HSE06 predicts that a sodium interstitial in ordered GeSe0.75S0.25 (P-1) (ordered phase of the alloy) (remark: the carriers may be the host's own; a lower state may be missing; a further charge may be stable; this method missed its lab check) has a single stable charge state of the dopant of 1 e.